Pt2InF8 (C2/m) (+3% biaxial strain in the (010) plane) was studied in LDA, where its N(E) within ~0.4 eV of EF equals 0.241 states/eV per atom.
InAl₆Sb₃As₄ (C2/m) was studied in LDA, where its N(E) within ~0.4 eV of EF equals 0.367 states/eV per atom.
Within LDA, Cd₃Hg₃S₂Se₄ (P-3m1) (keeping the Cd₃Sn₃S₂Se₄ lattice) is found to have a N(E) within ~0.4 eV of EF of 0.399 states/eV per atom.
Within r2SCAN, osmium dioxide (OsO₂) (Pa-3) is found to have a N(E) within ~0.4 eV of EF of 0.495 states/eV per atom.
Within HSEsol, BaMgGa3 (F222) is found to have a N(E) within ~0.4 eV of EF of 0.296 states/eV per atom.
Lu₁₀PN (P2/m) was studied in AM05, where its N(E) within ~0.4 eV of EF equals 1.021 states/eV per atom.
Ti2CuAl2 (I4mm) was studied in r2SCAN, where its N(E) within ~0.4 eV of EF equals 0.649 states/eV per atom and its max. Γ phonon freq. (computed cell) equals 347.4 1/cm.
Hf₄Ta₄Se₃S (I4mm) was studied in vdW-DF3-opt2, where its N(E) within ~0.4 eV of EF equals 0.535 states/eV per atom.
Ca₂Co₄B₄ON (Cmmm) (+2.4% strain applied along the [100] axis) was studied in LDA, where its N(E) within ~0.4 eV of EF equals 0.558 states/eV per atom.
Within PBEsol+D3(BJ), La2Ag2ZnHgGa4 (C222) is found to have a N(E) within ~0.4 eV of EF of 0.415 states/eV per atom.
Within HSE06, Hf₂Nb₂In (I4/mmm) is found to have a N(E) within ~0.4 eV of EF of 0.717 states/eV per atom.
Within PBEsol, Ag4SiGeS6 (Cm) (remark: doubtful: it relaxed to a cell whose proportions differ from the given one's by over 8%) is found to have a N(E) within ~0.4 eV of EF of 0.114 states/eV per atom, a Voigt–Reuss–Hill shear modulus of 15.40 GPa, a modulus of elasticity (Hill average) of 42.76 GPa, a max. Γ phonon freq. (computed cell) of 549.7 1/cm, a formation energy referenced to the Imm2 phases of Ag₂GeS₃ and Ag₂SiS₃ of 0.340 meV per atom and a Poisson's ratio νH in the Hill approximation of 0.388.
NbWS₄ (P2/m) was studied in GFN1-xTB (tight binding), where its N(E) within ~0.4 eV of EF equals 0.636 states/eV per atom and its max. Γ phonon freq. (computed cell) equals 398.0 1/cm.
MnOs₂Al₃ (Cmmm) was studied in PBEsol, where its N(E) within ~0.4 eV of EF equals 0.541 states/eV per atom, its Voigt–Reuss–Hill shear modulus equals 105.7 GPa, its modulus of elasticity (Hill average) equals 269.3 GPa, its max. Γ phonon freq. (computed cell) equals 391.2 1/cm, its largest local spin magnetic moment μ_spin equals 2.849 μ_B and its Poisson's ratio νH in the Hill approximation equals 0.274.
Within PBEsol, La₆TlIn₃ (Pmm2) is found to have a N(E) within ~0.4 eV of EF of 1.008 states/eV per atom, a max. Γ phonon freq. (computed cell) of 149.6 1/cm and a formation energy referenced to the Immm phases of La₃In₂ and La₃Tl₂ of 0.389 meV per atom.
niobium monocarbide (NbC) (P-62m) was studied in TM, where its N(E) within ~0.4 eV of EF equals 0.607 states/eV per atom.